DFT results

| compound | symmetry | system | functional | magnetic moment of Zn [μB] | relaxation volume [Å³] | shortest Zn-Ti distance [Å] | shortest Zn-Si distance [Å] |
|---|---|---|---|---|---|---|---|
| Ti5Si3 | P63/mcm | Zn on Ti's site, the lowest of the inequivalent sites | r²SCAN | 0.02 | -1.8 | 2.56 | 2.64 |